Computed values

HSE predicts that Lu on Hf's site next to Mg on Hf's site in monoclinic HfO2 in P21/c (remark: the host may rearrange around Lu_Hf–Mg_Hf(+1)) has a total spin moment for q = +1 of 2 μ_B.